DFT results

## amorphous InGaO_x (In/Ga = 1/1), O atom (bonded to 3 In and 1 Ga; 3.55 Å from the defect) at interstitial H (charge +1; as a hydroxyl; nearest metals Ga at 2.4 Å, In at 2.7 Å, In at 2.8 Å, Ga at 3.1 Å and Ga at 3.3 Å)
DFT-r2SCAN results
remark: not checked against measurements; a learned potential made the glass; without the cell's charged background, about 0.2 eV higher per unit of positive charge; with the core hole its sign may differ
initial-state O 1s core-level binding energy shift relative to the O average in the defect-free film: 0.56 eV
initial-state chemical shift of the O 1s XPS binding energy from the same atom's defect-free value: -0.04 eV

## a-In–Ga–Zn–O with cation ratio In:Ga:Zn = 3:2:1, Zn atom (bonded to 5 O; 3.82 Å from the defect) at an O vacancy (charge +2; the missing O was bonded to 3 In and 1 Ga; nearest metals In at 2.1 Å, In at 2.5 Å, In at 2.5 Å, Ga at 2.8 Å and Ga at 3.7 Å)
LAK on r²SCAN geometries results
remark: such values missed their lab check; a learned potential made the glass
QCC C_Q for Zn-67: -19.6 MHz

## (100)-oriented HfF4 surface, reaction Hf(HCOO)3* + F* + HCOOH(g) → Hf(HCOO)4* + HF(g) at a top Hf atom (originally bonded to 6 F), 1.52 nm² surface cell
RPBE//r²SCAN+rVV10 results
remark: not checked against measurements; a state may be metastable
ligand-uptake reaction energy: 1.35 eV

## a-In–Ga–Zn–O with cation ratio In:Ga:Zn = 2:1:2, O atom (bonded to 2 In and 1 Zn; to 2 In and 2 Zn without the defect; 1.46 Å from the defect) at interstitial H (charge -1; as a hydroxyl; nearest metals Zn at 2.3 Å, Zn at 2.4 Å, In at 2.5 Å, In at 2.7 Å and In at 3.3 Å)
DFT-r2SCAN results
remark: such values missed their lab check; a learned potential made the glass; metals trap two of the electrons, and in HSE06 such forms are almost never as stable as charge +1; includes a lasting rearrangement of the glass
¹⁷O QCC (C_Q): 3.24 MHz
electric-field-gradient (EFG) asymmetry η: 0.80

## aqueous-phase reaction of NH2O⁻ with Si(SiH3)(OH)2-SiH3 (Si cluster model) that breaks the Si-Si bond, 3 additional explicit H₂O, etchant at 1 mol L⁻¹, associative reaction path
r²SCAN-D4/SMD//B3LYP-D4 results
remark: this method missed its lab check
free energy of the pre-reaction complex with respect to the isolated reactants at 25 °C: -32.0 kJ mol⁻¹
Gibbs energy of activation Δ‡G for TS1 measured from the isolated reactants (formation of the Si-O bond, 25 °C): 4.0 kJ mol⁻¹
Gibbs free energy at 25 °C of adduct intermediate Int1 referenced to the infinitely separated reactants: -3.7 kJ mol⁻¹
free energy of the second transition state (Si–Si bond breaking) with respect to the isolated reactants at 25 °C: 2.5 kJ mol⁻¹
second-intermediate free energy referenced to the free reactants (bond broken, entering group bonded to the centre, 25 °C): -19.3 kJ mol⁻¹
free energy of the third activated complex (H transfer) relative to the sum of the individual reactant free energies at 25 °C: -23.1 kJ mol⁻¹

## N2 adsorbed on O-precovered Ru(0001) with 11.8 O atoms per nm², surface cell area 1.02 nm²
optB88-vdW//rev-vdW-DF2 results
remark: the same calculation in rev-vdW-DF2 missed its lab check on clean surfaces
adsorption energy E_ads (negative = bound): -0.28 eV
adsorption energy relative to that on the clean surface (positive = destabilized): 0.45 eV

## C2H6* → 2 CH3* on Rh(211)
RPBE//rev-vdW-DF2 results
remark: the reactant is unbound in this method, so this means little
forward barrier Ea,fwd, referenced to the adsorbed reactant: 1.65 eV

## polar orthorhombic (Pca21) ZrO2 with Mo on 12.5% of the cation sites and compensating vacancies on 6.25% of the cation sites, stress-free, one quasi-random Zr26Mo4O64 cell
r²SCAN+rVV10 results
V/N_cation: 34.02 Å3
average anion off-centering along the polar direction, relative to the fluorite sites: 0.217 angstrom